Simulation summary

Calculations on Mg3Nb6O11 (P-3m1) with r2SCAN+U yield a volumetric mass density of 5.66 g/cm3 and an energy relative to the most stable decomposition products of -18 meV atom⁻¹. With DFT-r2SCAN, we obtain for Ag1 Cd1 Cu1 Ge1 Se4 (I-4) a volume per atom of 24.7 Å3/atom.